Simulation summary

GGA-PBEsol run on hexagonal ZnSe, biaxial ε∥ = +2%, (0001) plane finished: strain energy = 6.738 meV per atom, ⟨σ∥⟩ (tension positive) = 2.470 GPa
Stillinger-Weber (force field) run on cubic CdS [F-43m], uniaxial [001] strain of +2%, laterally clamped finished: strain energy = 3.280 meV per atom, uniaxial stress (tension positive) = 2.094 GPa
PET-OMAD-S (machine-learned potential) run on TiSO5 [Pnma], biaxial ε∥ = +1.6%, (001) plane finished: strain energy = 3.671 meV per atom, ⟨σ∥⟩ (tension positive) = 2.695 GPa
PET-MAD-S 1.6 (machine-learned potential) run on MoSTe, sheet, +1% uniaxial strain along a shortest lattice vector finished: strain energy = 1.045 meV per atom, σ2D (uniaxial, tensile positive) = 0.975 N/m
PET-OMat-S (machine-learned potential) run on TiW2NbSi4 [Pmm2], +1.6% uniaxial strain along [100] finished: strain energy = 0.722 meV per atom, uniaxial stress (tension positive) = 0.919 GPa
CHGNet 0.3.0 (machine-learned potential) run on YVO3 [Imma], uniaxial [010] strain of +1% finished: strain energy = 0.257 meV per atom, uniaxial stress (tension positive) = 0.721 GPa
EAM (force field) run on TaCo2 [Fd-3m], biaxial ε∥ = -1%, (111) plane finished: strain energy = 2.633 meV per atom, ⟨σ∥⟩ (tension positive) = -3.304 GPa
SevenNet-0+D3(BJ) (machine-learned potential) run on θ-Al2O3, (001) plane strained biaxially by -3%, remaining dimensions unchanged finished: strain energy = 22.86 meV per atom, ⟨σ∥⟩ (tension positive) = -13.44 GPa